1. hexafluorobutadiene adsorbed on bare Si0.5Ge0.5(100), with buckled dimers (p(2×2)), coverage 0.82 per nm², intact: r²SCAN+rVV10 (remark: one random arrangement of the alloy) shortest bond from adsorbate C to surface Ge 2.02 Å, shortest bond from adsorbate C to surface Si 1.95 Å, largest-magnitude change in C-C bond length on adsorption (signed) 0.178 Å, maximum change in C–F bond length upon adsorption 0.069 Å
2. decomposition of surface-bound CH2CF2 to surface-bound CHCF2 and hydrogen adatom on Ir(111): harmonic transition-state theory on rev-vdW-DF2 (remark: this method missed its lab check on barriers) log10(k_f/s⁻¹) at 200 °C 10.4, log10(k_f/s⁻¹) at 300 °C 10.8, log10(k_f/s⁻¹) at 400 °C 11.1, base-10 logarithm of the per-site reverse rate constant in s⁻¹ at 300 °C and unit coverages 8.5, log10 of the probability of reaction per surface impingement from the gas at 300 °C 0.0